Calculated properties

We ran MACE-MPA-0 (machine-learned potential) on Ag3NO3S in R3c and found that its Hill shear modulus is 12.16 GPa, its VRH Young's modulus is 31.74 GPa, its elastic constant C<sub>11</sub> is 51.76 GPa, its elastic constant C<sub>12</sub> is 12.88 GPa, its elastic constant C<sub>13</sub> is 20.49 GPa and its elastic constant C<sub>33</sub> is 34.18 GPa.

We ran PET-OMat-S (machine-learned potential) on Sn3SSe2 in C2/m and found that its Hill shear modulus is 22.62 GPa, its VRH Young's modulus is 58.95 GPa, its Poisson's ratio (Voigt–Reuss–Hill average) is 0.303, its longitudinal sound velocity v<sub>l</sub> (polycrystalline) is 3.769 km s⁻¹, its shear sound speed (polycrystalline) is 2.004 km s⁻¹ and its elastic-constant Debye temperature T<sub>D</sub> is 222.7 K.

When Li<sub>4</sub>CuNBrCl in Imm2 is calculated with GGA-PBEsol, the Hill shear modulus is 20.80 GPa, the VRH Young's modulus is 52.87 GPa, the maximum zone-centre vibrational frequency of the computational cell is 785.0 cm⁻¹, the Li<sub>4</sub>CuNBr<sub>2</sub>–Li<sub>4</sub>CuNCl<sub>2</sub> mixing energy (Immm endmembers as reference) is 3.522 meV per atom, the Poisson's ratio (Voigt–Reuss–Hill average) is 0.271 and the longitudinal sound velocity v<sub>l</sub> (polycrystalline) is 4.822 km s⁻¹.

We ran MACE-MPA-0 (machine-learned potential) on HfZn<sub>3</sub> in Pm-3m and found that its Hill shear modulus is 62.48 GPa, its VRH Young's modulus is 161.3 GPa, its elastic constant C<sub>11</sub> is 181.2 GPa, its elastic constant C<sub>12</sub> is 102.1 GPa, its elastic constant C<sub>44</sub> is 84.94 GPa and its Poisson's ratio (Voigt–Reuss–Hill average) is 0.291.

We ran PET-OMAD-S (machine-learned potential) on CsNaAuBi in Ama2 and found that its Hill shear modulus is 8.29 GPa, its VRH Young's modulus is 21.26 GPa, its Poisson's ratio (Voigt–Reuss–Hill average) is 0.282, its longitudinal sound velocity v<sub>l</sub> (polycrystalline) is 2.081 km s⁻¹, its shear sound speed (polycrystalline) is 1.147 km s⁻¹ and its elastic-constant Debye temperature T<sub>D</sub> is 114.2 K.

When Ge<sub>5</sub>Sn<sub>3</sub>C<sub>6</sub> in Cm is calculated with PET-MAD-S 1.6 (machine-learned potential), the Hill shear modulus is 38.32 GPa, the VRH Young's modulus is 96.15 GPa, the Poisson's ratio (Voigt–Reuss–Hill average) is 0.255, the longitudinal sound velocity v<sub>l</sub> (polycrystalline) is 4.471 km s⁻¹, the shear sound speed (polycrystalline) is 2.565 km s⁻¹ and the elastic-constant Debye temperature T<sub>D</sub> is 335.8 K.

We ran SevenNet-0 (machine-learned potential) on InAu2ZnAl in P3m1 and found that its Hill shear modulus is 8.97 GPa, its VRH Young's modulus is 26.00 GPa, its elastic constant C<sub>11</sub> is 102.0 GPa, its elastic constant C<sub>12</sub> is 74.54 GPa, its elastic constant C<sub>13</sub> is 79.88 GPa and its elastic constant C<sub>33</sub> is 92.75 GPa.

When Y<sub>3</sub>RhAl<sub>3</sub>Ge<sub>2</sub> in P-62m is calculated with PET-OMat-S (machine-learned potential), the Hill shear modulus is 59.35 GPa, the VRH Young's modulus is 145.7 GPa, the elastic constant C<sub>11</sub> is 144.8 GPa, the elastic constant C<sub>12</sub> is 48.26 GPa, the elastic constant C<sub>13</sub> is 62.87 GPa and the elastic constant C<sub>33</sub> is 168.8 GPa.

When MgCd<sub>3</sub>S<sub>2</sub>Se<sub>2</sub> in Fmm2 is calculated with PET-OMat-S (machine-learned potential), the Hill shear modulus is 16.59 GPa, the VRH Young's modulus is 44.73 GPa, the Poisson's ratio (Voigt–Reuss–Hill average) is 0.348, the longitudinal sound velocity v<sub>l</sub> (polycrystalline) is 3.996 km s⁻¹, the shear sound speed (polycrystalline) is 1.929 km s⁻¹ and the elastic-constant Debye temperature T<sub>D</sub> is 214.7 K.

We ran r²SCAN on AgCu<sub>2</sub>AsSe<sub>4</sub> in Pmn2<sub>1</sub> and found that its Hill shear modulus is 21.38 GPa, its VRH Young's modulus is 57.43 GPa, its Poisson's ratio (Voigt–Reuss–Hill average) is 0.343, its longitudinal sound velocity v<sub>l</sub> (polycrystalline) is 3.962 km s⁻¹, its shear sound speed (polycrystalline) is 1.936 km s⁻¹ and its elastic-constant Debye temperature T<sub>D</sub> is 228.4 K.

When Ru<sub>5</sub>Ge<sub>2</sub>Si<sub>3</sub> in P4/mmm is calculated with PET-OMAD-S (machine-learned potential), the Hill shear modulus is 100.7 GPa, the VRH Young's modulus is 264.6 GPa, the elastic constant C<sub>11</sub> is 422.9 GPa, the elastic constant C<sub>12</sub> is 144.3 GPa, the elastic constant C<sub>13</sub> is 146.7 GPa and the elastic constant C<sub>33</sub> is 412.6 GPa.

We ran PET-OMAD-S (machine-learned potential) on BaSrAlNbO<sub>6</sub> in F-43m and found that its Hill shear modulus is 102.3 GPa, its VRH Young's modulus is 255.3 GPa, its maximum zone-centre vibrational frequency of the computational cell is 786.8 cm⁻¹, its Poisson's ratio (Voigt–Reuss–Hill average) is 0.248, its longitudinal sound velocity v<sub>l</sub> (polycrystalline) is 7.117 km s⁻¹ and its shear sound speed (polycrystalline) is 4.120 km s⁻¹.

When LiTlSSe in Cc is calculated with PET-OMat-S (machine-learned potential), the Hill shear modulus is 12.77 GPa, the VRH Young's modulus is 33.57 GPa, the Poisson's ratio (Voigt–Reuss–Hill average) is 0.314, the longitudinal sound velocity v<sub>l</sub> (polycrystalline) is 3.040 km s⁻¹, the shear sound speed (polycrystalline) is 1.583 km s⁻¹ and the elastic-constant Debye temperature T<sub>D</sub> is 177.4 K.

We ran SevenNet-0 (machine-learned potential) on B<sub>4</sub>AlSb<sub>3</sub>As<sub>2</sub> in Imm2 and found that its Hill shear modulus is 37.10 GPa, its VRH Young's modulus is 98.57 GPa, its Poisson's ratio (Voigt–Reuss–Hill average) is 0.329, its empirically estimated Vickers hardness is 5.602 GPa, its longitudinal sound velocity v<sub>l</sub> (polycrystalline) is 5.219 km s⁻¹ and its shear sound speed (polycrystalline) is 2.637 km s⁻¹.

We ran PET-OMat-S (machine-learned potential) on AuIn<sub>3</sub>As<sub>2</sub>Te<sub>2</sub> in P-4m2 and found that its Hill shear modulus is 19.08 GPa, its VRH Young's modulus is 50.08 GPa, its elastic constant C<sub>11</sub> is 71.21 GPa, its elastic constant C<sub>12</sub> is 24.21 GPa, its elastic constant C<sub>13</sub> is 36.96 GPa and its elastic constant C<sub>33</sub> is 61.67 GPa.

We ran GGA-PBEsol on Na<sub>2</sub>SiSeO<sub>6</sub> in R3 and found that its Hill shear modulus is 59.59 GPa, its VRH Young's modulus is 149.6 GPa, its elastic constant C<sub>11</sub> is 280.2 GPa, its elastic constant C<sub>12</sub> is 96.74 GPa and its elastic constant C<sub>13</sub> is 28.19 GPa.